Calculated properties

CaPd2As2P2 (Immm, no. 71); rev-vdW-DF2 (remark: doubtful: the cell and its end members may not have kept one structure); formation energy referenced to the I4/mmm phases of CaPd2P4 and CaPd2As4 31.82 meV per atom
CaPd2As3P (Imm2, no. 44); PET-MAD-S 1.6 (machine-learned potential) (remark: doubtful: the cell and its end members may not have kept one structure); formation energy referenced to the I4/mmm phases of CaPd2P4 and CaPd2As4 12.95 meV per atom